Within HSE03, a (0001) slab of Fe3As (iron arsenide) [No. 194] (6.3 Å thin film) is found to have a work function φ of 4.40 eV. Within rev-vdW-DF2, a (001) slab of Ta2WGe6 (tantalum tungsten germanide) [No. 21] (20.1 Å thin film) is found to have a work function φ of 4.38 eV. Within r2SCAN meta-GGA, the (11-20) surface of Zr2InN [R-3m] (6.5 Å film) is found to have a work function φ of 3.20 eV. A (100) slab of Ti3TaW4 intermetallic [No. 35] (4.7 Å thin film) was studied in optB88-vdW, where its work function φ equals 3.77 eV. Within DFT (PBEsol), a (11-20) slab of NiCu5 intermetallic [No. 164] (6.3 Å thin film) is found to have a work function φ of 4.58 eV. A (10-10) slab of Sc3RhAl3Si2 (scandium rhodium aluminum silicide) [No. 189] (17.1 Å thin film) was studied in DFT (PBEsol), where its work function φ equals 3.49 eV. Within DFT (PBEsol), a (10-10) slab of Ta2Mo intermetallic [No. 164] (11.9 Å thin film) is found to have a work function φ of 4.08 eV. A (10-11) film of Pt2B (about 10 Å thick, with Pd for the outermost Pt) was studied in HSE06 hybrid DFT, where its work function φ equals 5.05 eV. The (100) surface of BaIr2In5 [Immm] (10.9 Å film) was studied in r²SCAN+rVV10+SOC, where its work function φ equals 3.93 eV. The (101) surface of Ag3Cu2 [P4/nmm] (8.4 Å film) was studied in DFT (PBEsol), where its work function φ equals 4.41 eV. Within HSEsol, a (11-20) slab of LaRhGe (lanthanum rhodium germanide) [No. 194] (8.5 Å thin film) is found to have a work function φ of 3.86 eV. A (100) slab of Nb4W5 intermetallic [No. 139] (19.2 Å thin film) was studied in DFT-LDA, where its work function φ equals 3.66 eV. A (100) slab of Ir2Co4Pt intermetallic [No. 44] (3.9 Å thin film) was studied in r2SCAN meta-GGA (remark: doubtful), where its work function φ equals 4.60 eV. Within DFT (PBEsol), a (10-10) slab of Mn2ZnO6 (manganese zinc oxide) [No. 162] (12.4 Å thin film) is found to have a work function φ of 6.99 eV. Within DFT (PBEsol), a (101) slab of V8Cr intermetallic [No. 139] (11.1 Å thin film) is found to have a work function φ of 3.89 eV. Within PBEsol+D4, a (100) slab of UBiTe (uranium bismuth telluride) [No. 129] (8.7 Å thin film) is found to have a work function φ of 4.01 eV.